First-principles data

[DD-r2SCAN] α-quartz SiO2 [P3_221], boron in an interstitial position, spin-polarized, total moment 1 μB at charge state +2 and 0 μB at charge state +1, not the lowest-energy structure but a metastable one at charge state +2 (remark: one charge is never the lowest (negative U)): transition level above valence band (+2/+1) = 2.88 eV, transition level below conduction band (+2/+1) = 7.70 eV
[DD-PBE0 on HSE06 geometries] Si, carbon at a substitutional site complexed with tellurium at a substitutional site, defect charge +1, electron spin 1/2, point symmetry close to C_3v (remark: sensitive to the k-mesh): net spin on all the C atoms = 0.51 electrons, net spin on all the Si atoms = 0.44 electrons, net spin on all the Te atoms = 0.05 electrons